Computed values

crystal, symmetry, case, functional, result
Bi2Te2S, -, sheet, HSEsol, EA 4.60 eV
Al2CS, R3m, "neutral Al vacancy (3-fold site), 28-atom cell, from the pure elements", PBEsol, formation energy 6.07 eV